{"compound": "Zr2LaNaO6", "space_group": "Pmma", "system": "67% unlike-species pairs, Pmma ordering", "method": "DFT-r2SCAN", "heat of formation [eV per atom]": -3.5}
{"compound": "Ga7BAs8", "space_group": "Pm", "method": "PET-OMAD-S (machine-learned potential)", "wavenumber of the lowest-lying optical phonon at the Brillouin zone centre (negative if imaginary) [cm⁻¹]": 56.27}